Simulation summary

SrMnRuP$_2$ (strontium manganese ruthenium phosphide) (space group I-4m2) | r2SCAN meta-GGA | shear modulus μ: 42.1 GPa | Young's modulus E: 107 GPa | Poisson's ratio (μ): 0.28 | ρ: 5.54 g/cm³ | bulk modulus B: 77.0 GPa | universal elastic anisotropy (A$_U$): 0.74
BaCrPuN$_4$ (barium chromium plutonium nitride) (space group P-1) | r2SCAN meta-GGA | formation energy relative to the convex hull: 37 meV atom⁻¹ | atomization energy per atom: 5.03 eV per atom | ρ: 7.16 g/cm³ | SOC-corrected formation energy: -1.060 eV per atom
Ga$_2$Ti$_7$O$_6$ (gallium titanium oxide) (space group C2/m) | r2SCAN meta-GGA | number of electrons in occupied 2p states per O atom: 4.9 | centre of gravity of the occupied O 2p states with respect to the Fermi energy: -6.35 eV
tetragonal Na$_3$SbS$_4$ | r2SCAN meta-GGA | enthalpy of formation: -0.94 eV per atom
MgZr2F10 (space group C2/c) | r2SCAN meta-GGA | unsigned quadrupole coupling constant (QCC) of Zr: 23.0 MHz | frequency of the uppermost Zr NQR line: 6.30 MHz
Hf2CoAs2 (space group P63/mmc) | r2SCAN meta-GGA | enthalpy of formation: -0.87 eV per atom
GdLuCu$_2$O$_2$S$_2$ (space group P4mm) | r2SCAN meta-GGA | ab-plane effective electron mass: 0.29 m0 | c-axis electron effective mass: 0.57 m0
CrRh$_2$ intermetallic (space group P6$_3$/mmc) | r2SCAN meta-GGA | number of electrons in occupied 3d states per Cr atom: 4.9 | centre of gravity of the occupied Cr 3d states with respect to the Fermi energy: -2.38 eV | number of electrons in occupied 4d states per Rh atom: 8.2 | centre of gravity of the occupied Rh 4d states with respect to the Fermi energy: -2.99 eV